DFT results

[DFT (PBEsol)] YInGe₂O₇ in C2, no. 5, (001) plane strained biaxially by -1%: energy relative to the unstrained cell = 1.469 meV/atom, mean in-plane stress, positive in tension = -1.767 GPa
[LDA (VWN)] Co3ZnC in Pm-3m: magnetic moment = 0.18 μB/atom